Calculated properties

tungsten diffusion in bulk face-centered cubic rhodium
functional: r²SCAN
remark: this method missed its lab check
vacancy-mediated migration barrier of substitutional W on Rh sites, as an W–vacancy pair: 2.44 eV